Calculated properties

| compound | symmetry | system | theory | remark | result |
|---|---|---|---|---|---|
| Ba3ZnO(100) | #140 | - | r²SCAN | on (100) | barrier to splitting gaseous NH3 in r2SCAN 0.00 eV |
| PrAlO3 | R-3c | ion: H, by: interstitial, directions: 3 | r2SCAN (on a learned potential's structures, which DFT didn't relax again where its forces were small, with any size correction from that potential's own relaxations) | - | migration barrier for interstitial H in all three directions 0.38 eV |
| Sn3O4 | P42/mbc | - | the study of doping limits (r2SCAN+rVV10, against HSE06's band edges) | - | n-type doping limit below the conduction-band bottom 0.20 eV |
| Cs2PdAuI5 | #123 | - | r²SCAN | - | density 5.33 g/cm³; energy above competing phases 62 meV/atom; cohesive energy 2.55 eV/atom; states at Fermi level 0.10 per eV per atom |
| Zn3GaS4Br(001) | #82 | - | r2SCAN+rVV10 | - | semilocal ionisation energy 7.36 eV; semilocal electron affinity 5.56 eV |
| ScGa3Al2 | P-3m1 | - | r²SCAN | - | energy above competing phases 60 meV/atom |
| Ta6C5 | #12 | - | r²SCAN | - | density 14.46 g/cm³; energy above competing phases -10 meV/atom; cohesive energy 8.48 eV/atom; states at Fermi level 0.30 per eV per atom |
| Sc4V2O11 | P-1 | - | r2SCAN+U | - | volume 12.7 Å³/atom |
| CdAlSbSe | R3m | - | HSE06+D3 | - | calculated least direct gap 1.36 eV; calculated band gap with spin-orbit coupling 1.14 eV; density 5.09 g/cm³; energy above competing phases -4 meV/atom |
| KYHfTiO6 | P21/c | - | HSE | - | calculated band gap 4.58 eV |
| BaGeN2 | #64 | - | r²SCAN | - | net moment 0.00 μB/atom |
| GeS2 | P42/nmc | - | a fit to the RPA's screening (on r2SCAN's bands) | - | inverse range of the screening 1.27 Å⁻¹ |